{"formula": "bare Ru(10-10)", "case": "reaction Ru(EtCp)2 → C14H17Ru* + H* (by C-H scission; Ru(EtCp)2 = bis(ethylcyclopentadienyl)ruthenium) at a full inhibitor layer of (dimethylamino)trimethylsilane (bound by SiMe3(NMe2) → SiC5H14N* + ½ H2; 2.2 per nm²), less one molecule per cell,, 0.92 nm² cell, gas at 10 Pa", "xc": "transition-state theory on r²SCAN+rVV10", "remark": "not checked against measurements; r2SCAN+rVV10's magnetism here may be an artefact; with estimated vibrations", "decadic logarithm of the reverse reaction rate constant, k in s⁻¹, at 250 °C": 2.4, "log10 of the reactive sticking coefficient at 250 °C": 0.0}
{"formula": "amorphous HfO2 with 6.7 OH per nm²", "case": "reaction O-H* + Hf(NO3)4 → O-Hf(NO3)3* + HNO3 at a full inhibitor layer of aniline (bound by aniline + OH* → C6H6N* + H2O; 4.2 per nm²), less one molecule per cell,, 1.19 nm² cell", "xc": "r²SCAN+rVV10", "remark": "not checked against measurements; from a constrained structure, not a true saddle; one patch of a glass that a learned potential made", "energy of the transition state with respect to the separated reactants [eV]": -0.41, "ΔE‡ (from the adsorbed state) [eV]": 0.41, "ETS(inhibited) − ETS(uninhibited), each at its best site [eV]": 1.16}